First-principles data

compound & symmetry & functional & remark & E_f [eV/atom] \\
\hline
Sc2PtAg & P4/mmm & OFR2 & - & -0.8 \\
Rb2LaScS4 & P-3m1 & PET-MAD-S 1.6 (machine-learned potential) & - & -2.1 \\
In3SbP3As & Amm2 & GAM & doubtful: it relaxed to a cell whose proportions differ from the given one's by over 8% & 0.1 \\
Be3Mn3Se4Te2 & P3m1 & HSE06 hybrid DFT & not the ground state; doubtful: it includes the strain energy of another functional's geometry & -0.7 \\